Simulation summary

orthorhombic NbTaCN (space group Pmma) was studied in r2SCAN+rVV10 (remark: doubtful: it includes the strain energy of another functional's geometry), where its formation energy from the elements equals -1.0 eV atom⁻¹.
Within DFT (PBEsol), tetragonal AgNi3Mn2 (space group P4/mmm) is found to have a theoretical band gap E_g of 0.0 eV.